[r2SCAN] Cu2O (Pn-3m), interstitial H, charge +1, Cs symmetry, local vibrational mode: the 5th highest of 6 found about its light atoms, mostly of atoms other than the defect's H, in a phonon gap (remark: the structure may be metastable in r2SCAN): modal KE fraction (O neighbour, 0.98 Å from defect H) = 0.63, mode kinetic energy fraction on the top contributor of 3 nearby O atoms = 0.11, fractional contribution of a nearby oxygen atom to the kinetic energy of the mode (2nd highest of 3 such contributions) = 0.05, fractional contribution of the defect's hydrogen atom to the kinetic energy of the mode = 0.05, fractional contribution of a nearby oxygen atom to the kinetic energy of the mode (3rd highest of 3 such contributions) = 0.03
[RPBE//rev-vdW-DF2] reaction Al(MeCp)Cl2* → AlCl2* + (MeCp)* on Al-terminated D023-ZrAl3(110): activation energy from the adsorbed reactant = 0.42 eV, TS energy vs. gas-phase reactant = -0.59 eV
[HSE06 ΔSCF on r2SCAN+rVV10 geometries] (101)-oriented α-cristobalite SiO₂ with 4.9 × 10¹⁴ surface OCH₃ groups/cm², surface C atom (bonded to 3 H, and to S of the adsorbate; 0.8 Å above the adsorbate-free surface's top heavy atom) beside reacted EtSH (split into C3H8S (with CH3 from the slab, with no bond to the surface) and H (on O)), adsorbed at an areal density of 0.61/nm² (remark: its lab check passed, but had no case like this; other products may be lower): binding energy E_b of the carbon 1s level with respect to the vacuum level of the surface without adsorbates (calibrated to one measured line) = 290.16 eV
[r2SCAN] wurtzite GaN, silicon-vacancy pair (SiGa–VGa), charge -1, C1 symmetry, local vibrational mode: the 3rd highest of 6 found about its light atoms, mainly a stretch of N-Si (remark: the defect has a further local mode, which wasn't calculated; may lie within the host's longitudinal optical band): modal KE fraction (N neighbour, 1.80 Å from defect Si) = 0.33, fractional contribution of the defect's silicon atom to the kinetic energy of the mode = 0.13, modal KE fraction (nearby N, higher value of 2) = 0.10, modal KE fraction (N neighbour, 1.79 Å from defect Si) = 0.07, mode kinetic energy fraction on the smaller contributor of 2 nearby N atoms = 0.05
[ωB97M-V//ωB97X-D3(BJ)] the gas-phase dissociation SeH(OSiMe3)⁻ → SeH⁻ + OSiMe3 (remark: not checked against measurements): ΔE of dissociation at 0 K = 1.53 eV
[r2SCAN+rVV10] unpassivated Ge(111)-2×2 surface with germanium adatoms, reaction SiH3CH3(g) → SiH3* + CH3* (dissociative adsorption; SiH3 goes to the Ge rest atom and CH3 to the Ge adatom) at an adatom and the nearest rest atom (bare Ge and bare Ge), slab model with a 1.66 nm² lateral cell (remark: this method missed its lab check on barriers): forward reaction barrier from the adsorbed state = 1.61 eV, apparent activation energy (TS relative to the separated reactants) = 1.28 eV, reverse activation barrier E_a(rev) = 2.15 eV, overall activation energy, largest rise from any state to a later one = 1.61 eV
[RPBE on rescaled r2SCAN geometries] cubic CoSi₂ (Fm3̄m), (111) cleavage with Zr replacing Co atoms at the fracture plane, fluorite-type structure, 2.05 Zr per nm² (1 per 4 primitive surface cells), charge-neutral cell, cleaved between atomic planes 1.53 Å apart, Si-terminated on both sides (remark: not checked against measurements): change in relaxed ideal work of fracture per Zr atom (energy at the new surface minus that in the bulk, negative if embrittling) = -1.62 eV, relative change in relaxed work of separation with respect to the pure crystal = -19.7 %, relaxed W_sep (total for the two surfaces) = 2.11 J m-2
[B2GP-PLYP-D3(BJ)//ωB97X-D3(BJ)] the gas-phase dissociative ionization e⁻ + Cr(CO)4(CNMe) → Cr(CO)4⁺ + CNMe + 2 e⁻, CNMe: methyl isocyanide (remark: this method's mean absolute error is over its lab check's limit; a ground state's spin is unsure): thermochemical threshold at 0 K = 10.01 eV
[LDA] polar orthorhombic (Pca21) HfO₂ with N on 3.12% of the anion sites and compensating vacancies on 1.56% of the O sites, Hf₃₂O₆₁N₂ supercell of a (111) film at +2% biaxial strain, uniform switching path where polar and spacer layers trade places in function (remark: not checked against measurements; another path to the same state is lower): switching barrier E_b = 117.2 meV per formula unit
[LAK on r2SCAN geometries] amorphous indium gallium zinc oxide with an atomic ratio of In:Ga:Zn = 1:2:1, O atom (bonded to 2 In, 1 Ga and 1 Zn at 1.85 to 2.39 Å), defect-free, melt-quenched sample 5 (remark: such values missed their lab check; a learned potential made the glass): nuclear quadrupole coupling constant C_Q of ¹⁷O = 3.78 MHz
[LAK on r2SCAN geometries] F-43m AlAs host with germanium incorporated at 3.12% of the arsenic lattice positions (6.8×10²⁰ cm⁻³), non-SOC calculation, ordered array of neutral impurities, host at its undoped r2SCAN lattice constants (remark: not checked against measurements): mean energy of the majority-spin Ge p level in the valence band (above the valence band edge) = -0.37 eV, bottom of the majority-spin Ge p level in the valence band (above the valence band edge) = -0.56 eV, top of the majority-spin Ge p level in the valence band (above the valence band edge) = -0.17 eV, filling of the majority-spin Ge p level in the valence band = 99 %, share on Ge of the majority-spin Ge p level in the valence band = 27 %
[r2SCAN with half a core hole] amorphous In-Ga-Zn oxide (In:Ga:Zn = 1:3:2), O atom (neighbours Zn at 1.89 Å (which has 3 O), Zn at 1.96 Å (4 O), Zn at 2.00 Å (4 O), Zn at 2.10 Å (4 O); 2.46 Å from the defect) at an O vacancy (charge +2; the missing O was bonded to 1 In, 1 Ga and 2 Zn; nearest metals Ga at 1.9 Å, Zn at 2.3 Å, Zn at 2.3 Å, In at 2.8 Å and Zn at 3.4 Å), 1 eV broadening, energy scale calibrated to ZnO's measured peak (remark: such values missed their lab check; a learned potential made the glass): oxygen K-edge XAS onset (0.25 Mb cross-section threshold) = 531.94 eV, O K-edge XAS intensity-weighted average energy (IWAE, 528–548 eV) = 538.88 eV, E_peak (O K-edge XAS, peak 1 of 3) = 534.3 eV, position of the 2nd of 3 oxygen K-edge absorption peaks = 536.8 eV, O K-edge XANES peak position (peak 3 of 3) = 546.4 eV
[r2SCAN with HSE06 band edges] cubic Sc₂O₃ (Ia3̄), nickel in an interstitial position (Niᵢ), Δμ_i = 0 for all elements, relative to the elemental phases (remark: a lower state may be missing; not checked against measurements): formation energy with the Fermi level at midgap = 2.59 eV, equilibrium charge state for a mid-gap Fermi level = 2 e
[r2SCAN on r2SCAN+rVV10 geometries] adsorbate-free Ru(0001), O atom (bonded to C; one of 3 alike) of intact adsorbed Cr(CO)6, adsorbed at an areal density of 0.99/nm² (remark: at best metastable, as a reacted form is lower; a charge-transfer final state, so the main line may lie higher): Bader atomic charge q(O) in the core-hole final state, hole charge counted = -0.71 e, Bader electrons gained by the adsorbate upon core-hole creation (overestimates the charge transfer) = 0.86
[RPBE//r2SCAN+rVV10] initially bare Ir(100), after adsorbing 10.2 F per nm², removal of one surface atom as IrF4(g), 1.18 nm² cell (remark: not checked against measurements; an upper bound): lowest removal energy found among the sites, with any ligands supplied by the surface = 2.00 eV
[r2SCAN-D4/SMD//B3LYP-D4] reaction Si(SiH₃)F₂-SiH₃ + F⁻ (Si-Si cleavage, aqueous, Si cluster model), 1 additional explicit water molecule(s), etchant 1 mol/L, associative pathway (remark: this method missed its lab check; with so few waters the separated reactants lie too high, so the etchant seems too reactive): Gibbs free energy of the reactant complex relative to the separated reactants at 25 °C = 25.9 kJ/mol, ΔG(INT1, adduct) at 25 °C relative to separated reactants = -54.8 kJ/mol, Gibbs free energy of the second intermediate (bond cleaved, new group on the central atom) relative to the separated reactants at 25 °C = 6.3 kJ/mol, G_rel of the product complex (25 °C, reference: infinitely separated reactants) = -160.8 kJ/mol